Formula & Symmetry & Theory & Polarization contrast ratio of the wire grid at a wavelength of 193 nm [dB] & Wire grid polariser transmission at 193 nm [%] \\
\hline
MoPb$_{3}$O$_{6}$ & P2$_{1}$/m, no. 11 & Meep, on r2SCAN with the gap of HSE06 & 36.8 & 26 \\